{"formula": "amorphous SiO2 surface with an OH density of 4.1 nm⁻²", "case": "reaction O-H* + Mo(PhEt)2 → O-Mo(PhEt)(PhEt·H)* (Mo(PhEt)2 = bis(ethylbenzene)molybdenum) at a full inhibitor layer of (dimethylamino)trimethylsilane (bound by SiMe3(NMe2) + H* → SiC3H9* + C2H7N; 2.8 per nm²), less one molecule per cell,, 1.45 nm² supercell, gas pressure 10 Pa", "xc": "transition-state theory on ωB97M-V//r²SCAN+rVV10", "remark": "not checked against measurements; a spectator ligand has slipped on or left its metal; from a constrained structure, not a true saddle; one patch of a glass that a learned potential made; the slab has a lower form; with estimated vibrations", "Arrhenius activation energy of the reaction from the adsorbed state (250 °C) [eV]": 2.64, "log10 of the rate constant of the reaction from the adsorbed state in s⁻¹ (250 °C)": -12.7, "log10 of the reverse rate constant in s⁻¹ (250 °C)": -3.5, "log10 of the reaction probability per collision (250 °C)": -22.7}
{"formula": "TiN (100), bare", "case": "reaction Ru(tmm)(CO)3 → Ru(tmm)(CO)2* + CO* (Ru(tmm)(CO)3 = tricarbonyl(trimethylenemethane)ruthenium) at a full inhibitor layer of pyridine (bound by pyridine → C5H4N* + ½ H2; 4.5 per nm²), less one molecule per cell,, 1.78 nm² supercell, gas pressure 10 Pa", "xc": "transition-state theory on optB88-vdW//r²SCAN+rVV10", "remark": "not checked against measurements; with estimated vibrations", "Arrhenius activation energy of the reaction from the adsorbed state (250 °C) [eV]": 1.73, "log10 of the rate constant of the reaction from the adsorbed state in s⁻¹ (250 °C)": -5.4, "log10 of the reverse rate constant in s⁻¹ (250 °C)": 1.1, "log10 of the forward rate per site in s⁻¹, ignoring the reverse reaction (250 °C)": -14.1}
{"formula": "clean (0001) surface of ruthenium", "case": "reaction CoCp(CO)2 → Co(C5H5)(CO)* + CO* (CoCp(CO)2 = dicarbonyl(cyclopentadienyl)cobalt) at a full inhibitor layer of bis(dimethylamino)dimethylsilane (bound by SiMe2(NMe2)2 → SiC6H17N2* + ½ H2; 1.9 per nm²), less one molecule per cell,, 1.57 nm² supercell, gas pressure 10 Pa", "xc": "transition-state theory on rev-vdW-DF2//r²SCAN+rVV10", "remark": "not checked against measurements; from a constrained structure, not a true saddle; with estimated vibrations", "Arrhenius activation energy of the reaction from the adsorbed state (250 °C) [eV]": 0.13, "log10 of the rate constant of the reaction from the adsorbed state in s⁻¹ (250 °C)": 11.8, "log10 of the reverse rate constant in s⁻¹ (250 °C)": 7.5, "log10 of the forward rate per site in s⁻¹, ignoring the reverse reaction (250 °C)": 4.2}
{"formula": "amorphous Al2O3 substrate (OH density 7.2/nm²) after the Ru(tmm)(CO)3 precursor chemisorbs on O-H* without ligand loss to give O-Ru(CO)3(tmm·H)*", "case": "reaction Ru(CO)3(tmm·H)* + H2 → Ru(CO)2(tmm·H)(H2)* + CO, 1.11 nm² supercell, gas pressure 10 Pa", "xc": "transition-state theory on optB88-vdW//r²SCAN+rVV10", "remark": "not checked against measurements; a higher saddle may lie on the way; a lower path may exist; one patch of a glass that a learned potential made; the ligand could probably leave far faster unaided; the precursor's own reaction is doubtful; the saddle covers only part of the step; the saddle may be that of another motion; the slab has a lower form; with estimated vibrations", "Arrhenius activation energy of the reaction from the adsorbed state (250 °C) [eV]": 1.38, "log10 of the rate constant of the reaction from the adsorbed state in s⁻¹ (250 °C)": 1.1, "log10 of the reverse rate constant in s⁻¹ (250 °C)": 11.0, "log10 of the reaction probability per collision (250 °C)": -11.7}
{"formula": "amorphous Si3N4 with 4.3 NH2 and 4.3 NH per nm²", "case": "reaction C5HF6O2* + H2 → Hhfac + H* at a full inhibitor layer of hexafluoroacetylacetone (enol) (bound by Hhfac + NH2* → C5HO2F6* + NH3; 1.7 per nm²), 1.16 nm² cell, gas at 10 Pa", "xc": "transition-state theory on ωB97M-V//r²SCAN+rVV10", "remark": "r2SCAN+rVV10 missed its lab check on layers' densities and losses; its edge-sharing tetrahedra may be unusually reactive; one patch of a glass that a learned potential made; the slab has a lower form", "Arrhenius activation energy of the reaction from the adsorbed state (250 °C) [eV]": 2.29, "log10 of the rate constant of the reaction from the adsorbed state in s⁻¹ (250 °C)": -13.2, "log10 of the reverse rate constant in s⁻¹ (250 °C)": -2.3, "Arrhenius activation energy of desorption of the gaseous product (250 °C) [eV]": 0.64, "log10 of the rate constant of desorption of the gaseous product in s⁻¹ (250 °C)": 11.4, "log10 of the reaction probability per collision (250 °C)": -25.4}
{"formula": "amorphous HfO2 surface with an OH density of 6.7 nm⁻²", "case": "reaction [C2H3O2]* + Hf(OtBu)4 → OtBu* + [C2H3O2]Hf(OtBu)3* (Hf(OtBu)4 = tetrakis(tert-butoxo)hafnium) at a full inhibitor layer of acetic acid (bound by AcOH + OH* → C2H3O2* + H2O; 6.7 per nm²), 1.19 nm² supercell, gas pressure 10 Pa", "xc": "transition-state theory on HSE06-D3(BJ)//r²SCAN+rVV10", "remark": "not checked against measurements; crowded by its periodic images; from a constrained structure, not a true saddle; one patch of a glass that a learned potential made; other bonds change too; with estimated vibrations", "Arrhenius activation energy of the reaction from the adsorbed state (250 °C) [eV]": 2.37, "log10 of the rate constant of the reaction from the adsorbed state in s⁻¹ (250 °C)": -9.7, "log10 of the forward rate per site in s⁻¹, ignoring the reverse reaction (250 °C)": -18.7}